Calculated properties

Crystal  Symmetry  Method  ω_log (r2SCAN) [meV]  λ_L (clean limit, r2SCAN) [nm]  ξ_0 (clean limit, r2SCAN) [nm]  Superconducting gap variation over the Fermi surface (r2SCAN) [%]  λ⟨ω²⟩ (r2SCAN) [meV²]
Ni₂MgLaGe₂  P3̄m1  DFT-r2SCAN  8.6  64  40  109  144